First-principles data

* Ag2Al7Zr3 (R-3m, no. 166): r2SCAN meta-GGA unscreened plasma energy of free electrons 2.96 eV, least unscreened plasma energy over polarisations 2.70 eV, lowest plasmon 15.48 eV, sunlight absorbed by an opaque piece 43 %, daylight through a 10 nm film 19 %, width of hyperbolic range 0.00 eV
* GeLiTb (P-62m, no. 189): r2SCAN meta-GGA field gradient Vzz (Li) 0.05 ×10²¹ V/m², field gradient's asymmetry (Li) 0.18, quadrupole coupling size (Li) 0.044 MHz, highest NQR line (Li) 0.022 MHz
* Br5Cs2V (I4mm, no. 107): r2SCAN+U+rVV10 shifted to the HSE06 gap refractive index at 589 nm (across c) 1.82, refractive index at 589 nm (along c) 1.80
* Bi2CaO8Sn (Cmmm, no. 65): r2SCAN meta-GGA elastic constant (C44) 45.0 GPa, elastic constant (C55) 86.9 GPa, elastic constant (C66) 24.0 GPa